With DFT-r2SCAN, we obtain for Ni8RhSe8 (Fm-3m, cubic) a mean Ni Bader volume of 12.3 Å³, a mean Rh Bader volume of 16.5 Å³ and a mean Se Bader volume of 21.8 Å³. Calculations on Mg30FeVO32 (P4/mmm, tetragonal) with r2SCAN+U yield a mean Mg Bader volume of 4.5 Å³, a mean Fe Bader volume of 9.0 Å³, a mean V Bader volume of 9.4 Å³ and a mean O Bader volume of 14.0 Å³. With DFT-r2SCAN, we obtain for Mo2SiP (Imm2) a mean Mo Bader volume of 14.7 Å³, a mean Si Bader volume of 13.9 Å³ and a mean P Bader volume of 15.4 Å³. Calculations on Magnéli phase V5O9 (P-1) with r2SCAN+U yield a mean V Bader volume of 7.3 Å³ and a mean O Bader volume of 11.7 Å³. Calculations on LaPtAl4 (Cmcm, orthorhombic) with DFT-r2SCAN yield a mean La Bader volume of 22.3 Å³, a mean Pt Bader volume of 36.1 Å³ and a mean Al Bader volume of 14.7 Å³. With r2SCAN+U, we obtain for Ag2CrF6 (P-1, triclinic) a mean Ag Bader volume of 18.0 Å³, a mean Cr Bader volume of 6.6 Å³ and a mean F Bader volume of 13.1 Å³. With DFT-r2SCAN, we obtain for MgAs2 (I4_122, tetragonal) a mean Mg Bader volume of 7.6 Å³ and a mean As Bader volume of 32.5 Å³. With DFT-r2SCAN, we obtain for SrRhPdSnSb (P4/nmm) a mean Sr Bader volume of 19.0 Å³, a mean Rh Bader volume of 21.4 Å³, a mean Pd Bader volume of 24.1 Å³, a mean Sn Bader volume of 23.4 Å³ and a mean Sb Bader volume of 24.6 Å³. Calculations on CeCoSb2 (P4/nmm, tetragonal) with DFT-r2SCAN yield a mean Ce Bader volume of 21.1 Å³, a mean Co Bader volume of 14.3 Å³ and a mean Sb Bader volume of 29.1 Å³. Calculations on Tl3GaTh2Te6 (C2/m) with r2SCAN+rVV10 yield a mean Tl Bader volume of 32.7 Å³, a mean Ga Bader volume of 23.2 Å³, a mean Th Bader volume of 24.6 Å³ and a mean Te Bader volume of 43.2 Å³. With r2SCAN+rVV10, we obtain for Cs3RbAu2P2 (Pm, monoclinic) a mean Cs Bader volume of 36.0 Å³, a mean Rb Bader volume of 28.7 Å³, a mean Au Bader volume of 30.6 Å³ and a mean P Bader volume of 32.9 Å³. Calculations on Ca3AlSb3 (Cmce, orthorhombic) with r2SCAN+rVV10 yield a mean Ca Bader volume of 15.7 Å³, a mean Al Bader volume of 9.5 Å³ and a mean Sb Bader volume of 51.5 Å³. With r2SCAN+rVV10, we obtain for C15H8Br2N2 (P-1) a mean C Bader volume of 10.3 Å³, a mean H Bader volume of 6.6 Å³, a mean N Bader volume of 20.9 Å³ and a mean Br Bader volume of 34.4 Å³. Calculations on Sr3RhAu2 (Pnma, orthorhombic) with DFT-r2SCAN yield a mean Sr Bader volume of 21.5 Å³, a mean Rh Bader volume of 28.5 Å³ and a mean Au Bader volume of 39.8 Å³. Calculations on Rb2LaThS4 (P2/m) with r2SCAN+rVV10 yield a mean Rb Bader volume of 27.8 Å³, a mean La Bader volume of 22.2 Å³, a mean Th Bader volume of 22.4 Å³ and a mean S Bader volume of 33.4 Å³. Calculations on La15Mg4Al (P4/mmm) with DFT-r2SCAN yield a mean La Bader volume of 33.8 Å³, a mean Mg Bader volume of 30.5 Å³ and a mean Al Bader volume of 38.2 Å³. Calculations on RbCdSbI6 (P312, trigonal) with r2SCAN+rVV10 yield a mean Rb Bader volume of 30.3 Å³, a mean Cd Bader volume of 18.7 Å³, a mean Sb Bader volume of 23.3 Å³ and a mean I Bader volume of 52.9 Å³. Calculations on BaHfSe3 (C2/c, monoclinic) with r2SCAN+rVV10 yield a mean Ba Bader volume of 28.3 Å³, a mean Hf Bader volume of 12.9 Å³ and a mean Se Bader volume of 33.3 Å³. With r2SCAN+U, we obtain for CeUVO6 (P-31c, trigonal) a mean Ce Bader volume of 18.6 Å³, a mean U Bader volume of 14.3 Å³, a mean V Bader volume of 7.9 Å³ and a mean O Bader volume of 14.7 Å³. Calculations on UHCl2 (P6_3/mmc, hexagonal) with r2SCAN+rVV10 yield a mean U Bader volume of 19.9 Å³, a mean H Bader volume of 7.1 Å³ and a mean Cl Bader volume of 29.2 Å³. With DFT-r2SCAN, we obtain for MgCuAgAl (F-43m, cubic) a mean Mg Bader volume of 5.5 Å³, a mean Cu Bader volume of 19.2 Å³, a mean Ag Bader volume of 24.2 Å³ and a mean Al Bader volume of 12.6 Å³. Calculations on TaVGe (Pnma, orthorhombic) with DFT-r2SCAN yield a mean Ta Bader volume of 15.9 Å³, a mean V Bader volume of 11.3 Å³ and a mean Ge Bader volume of 18.2 Å³. Calculations on K2CdSb(SH)S3 (P-1, triclinic) with r2SCAN+rVV10 yield a mean K Bader volume of 21.5 Å³, a mean Cd Bader volume of 19.9 Å³, a mean Sb Bader volume of 26.0 Å³, a mean H Bader volume of 7.5 Å³ and a mean S Bader volume of 33.2 Å³. Calculations on Na3Bi2SbTe6 (C2/m, monoclinic) with r2SCAN+rVV10 yield a mean Na Bader volume of 10.3 Å³, a mean Bi Bader volume of 26.2 Å³, a mean Sb Bader volume of 25.0 Å³ and a mean Te Bader volume of 45.7 Å³.